Computed values

Formula	Functional	Remark	Result
ZrScTaO$_x$ glass (Zr:Sc:Ta = 85:10:5)	r2SCAN	a learned potential made the glass	static dielectric constant 23.4
Hf$_{0.5}$Sr$_{0.27}$Ba$_{0.18}$Si$_{0.05}$O$_x$ glass	r2SCAN	a learned potential made the glass	static dielectric constant 15.5
Al-Y-Si-O-N glass (cation ratio Al:Y:Si = 49:26:25, N/(N+O) = 0.16)	r2SCAN	a learned potential made the glass	static dielectric constant 10.3
amorphous Zr91Hf9 oxynitride with 50% N	r2SCAN	a learned potential made the glass	static dielectric constant 29.9
amorphous In88Mg12 oxide	r2SCAN with HSE06's shift	a learned potential made the glass	optical constant n at 633 nm 2.117
amorphous Si67B17Al16 oxide	r2SCAN	a learned potential made the glass	static dielectric constant 4.08
Ti$_{0.7}$Al$_{0.3}$O$_x$ glass	r2SCAN+rVV10	a learned potential made the glass	volumetric mass density 3.723 g/cc; elastic modulus 136 GPa; mean coordination of the cations 5.35; average bond length d$_{avg}$ 1.906 angstrom; formation energy E$_f$ -3.26 eV/atom
amorphous B38Si34Al28 oxynitride with 44% N	r2SCAN	a learned potential made the glass	static dielectric constant 6.36
In-W-O glass (cation ratio In:W = 88:12)	r2SCAN with HSE06's shift	a learned potential made the glass	calculated Tauc gap 2.83 eV; optical constant n at 633 nm 2.114
zinc indium tin oxide glass (Zn$_{0.65}$In$_{0.2}$Sn$_{0.15}$O$_{1.25}$)	r2SCAN+rVV10	a learned potential made the glass	volumetric mass density 6.111 g/cc; elastic modulus 101 GPa; mean coordination of the cations 4.76; average bond length d$_{avg}$ 2.041 angstrom; formation energy E$_f$ -1.65 eV/atom
Ta$_{0.39}$La$_{0.33}$Hf$_{0.28}$O$_x$ glass	r2SCAN+rVV10	a learned potential made the glass	volumetric mass density 7.620 g/cc; elastic modulus 92.8 GPa; mean coordination of the cations 6.38; average bond length d$_{avg}$ 2.208 angstrom; formation energy E$_f$ -3.48 eV/atom
Hf-Y-O-N glass (cation ratio Hf:Y = 50:50, N/(N+O) = 0.05)	r2SCAN+rVV10	a learned potential made the glass	volumetric mass density 7.290 g/cc; elastic modulus 123 GPa; mean coordination of the cations 6.29; average bond length d$_{avg}$ 2.204 angstrom; formation energy E$_f$ -3.68 eV/atom
Si–Se glass (19 at.% Si and 81 at.% Se)	r2SCAN+rVV10	a learned potential made the glass	volumetric mass density 3.740 g/cc; elastic modulus 11.5 GPa; mean coordination number (MCN) 2.38; average bond length d$_{avg}$ 2.318 angstrom; formation energy E$_f$ -0.192 eV/atom
As–Te–Se glass (40 at.% As, 42 at.% Te and 18 at.% Se)	r2SCAN+rVV10	a learned potential made the glass	volumetric mass density 5.075 g/cc; elastic modulus 17.6 GPa; mean coordination number (MCN) 2.43; average bond length d$_{avg}$ 2.586 angstrom; formation energy E$_f$ 0.0733 eV/atom
amorphous Si31Te37Se32	r2SCAN+rVV10	a learned potential made the glass	volumetric mass density 3.916 g/cc; elastic modulus 13.3 GPa; mean coordination number (MCN) 2.63; average bond length d$_{avg}$ 2.430 angstrom; formation energy E$_f$ -0.178 eV/atom
Sn$_{0.68}$Ge$_{0.19}$In$_{0.13}$O$_x$ glass	r2SCAN	a learned potential made the glass	static dielectric constant 13.4
indium zinc gallium oxide glass (In$_{0.65}$Zn$_{0.28}$Ga$_{0.07}$O$_{1.36}$)	r2SCAN+rVV10	a learned potential made the glass	volumetric mass density 6.534 g/cc; elastic modulus 108 GPa; mean coordination of the cations 5.18; average bond length d$_{avg}$ 2.104 angstrom; formation energy E$_f$ -1.74 eV/atom
amorphous Al61Hf34Si5 oxide	r2SCAN with HSE06's shift	a learned potential made the glass	calculated Tauc gap 6.05 eV; optical constant n at 633 nm 1.831
In$_{0.72}$Sn$_{0.16}$Al$_{0.12}$O$_x$ glass	r2SCAN+rVV10	a learned potential made the glass	volumetric mass density 6.557 g/cc; elastic modulus 116 GPa; mean coordination of the cations 5.62; average bond length d$_{avg}$ 2.114 angstrom; formation energy E$_f$ -1.95 eV/atom
Si$_{0.49}$Al$_{0.26}$B$_{0.25}$O$_x$ glass	r2SCAN+rVV10	a learned potential made the glass	volumetric mass density 2.281 g/cc; elastic modulus 61.8 GPa; mean coordination of the cations 3.79; average bond length d$_{avg}$ 1.610 angstrom; formation energy E$_f$ -2.89 eV/atom
titanium silicon oxide glass (Si/(Ti+Si) = 0.22)	r2SCAN+rVV10	a learned potential made the glass	volumetric mass density 3.472 g/cc; elastic modulus 103 GPa; mean coordination of the cations 5.10; average bond length d$_{avg}$ 1.870 angstrom; formation energy E$_f$ -3.20 eV/atom
Sc$_{0.36}$Al$_{0.35}$Hf$_{0.29}$O$_x$ glass	r2SCAN+rVV10	a learned potential made the glass	volumetric mass density 5.529 g/cc; elastic modulus 142 GPa; mean coordination of the cations 5.65; average bond length d$_{avg}$ 2.026 angstrom; formation energy E$_f$ -3.58 eV/atom
Ge$_{0.17}$Bi$_{0.16}$Si$_{0.15}$Te$_{0.52}$O$_x$ glass	r2SCAN with HSE06's shift	a learned potential made the glass	calculated Tauc gap 3.76 eV; optical constant n at 633 nm 2.054
titanium zirconium hafnium oxide glass (Zr/(Ti+Zr+Hf) = 0.25, Hf/(Ti+Zr+Hf) = 0.23)	r2SCAN	a learned potential made the glass	static dielectric constant 25.7
Hf$_{0.5}$Mg$_{0.28}$Zr$_{0.22}$O$_x$ glass	r2SCAN	a learned potential made the glass	static dielectric constant 18.2
Ti$_{0.32}$Hf$_{0.28}$Lu$_{0.28}$Y$_{0.12}$O$_x$ glass	r2SCAN with HSE06's shift	a learned potential made the glass	calculated Tauc gap 4.49 eV; optical constant n at 633 nm 2.133
Ta$_{0.66}$Hf$_{0.28}$La$_{0.06}$O$_x$ glass	r2SCAN+rVV10	a learned potential made the glass	volumetric mass density 8.091 g/cc; elastic modulus 107 GPa; mean coordination of the cations 6.06; average bond length d$_{avg}$ 2.051 angstrom; formation energy E$_f$ -3.25 eV/atom
Sn$_{0.29}$Zn$_{0.29}$In$_{0.28}$Ge$_{0.14}$O$_x$ glass	r2SCAN+rVV10	a learned potential made the glass	volumetric mass density 6.130 g/cc; elastic modulus 96.3 GPa; mean coordination of the cations 5.15; average bond length d$_{avg}$ 2.041 angstrom; formation energy E$_f$ -1.72 eV/atom
Hf$_{0.58}$Ta$_{0.3}$Si$_{0.12}$O$_x$ glass	r2SCAN with HSE06's shift	a learned potential made the glass	calculated Tauc gap 4.96 eV; optical constant n at 633 nm 2.026
amorphous La88Si12 oxynitride with 18% N	r2SCAN+rVV10	a learned potential made the glass	volumetric mass density 5.940 g/cc; elastic modulus 75.3 GPa; mean coordination of the cations 5.95; average bond length d$_{avg}$ 2.410 angstrom; formation energy E$_f$ -3.18 eV/atom
Si$_{0.5}$La$_{0.21}$B$_{0.19}$P$_{0.1}$O$_x$ glass	r2SCAN	a learned potential made the glass	static dielectric constant 6.69
In$_{0.41}$Sn$_{0.36}$Al$_{0.23}$O$_x$ glass	r2SCAN+rVV10	a learned potential made the glass	volumetric mass density 6.053 g/cc; elastic modulus 126 GPa; mean coordination of the cations 5.47; average bond length d$_{avg}$ 2.055 angstrom; formation energy E$_f$ -2.08 eV/atom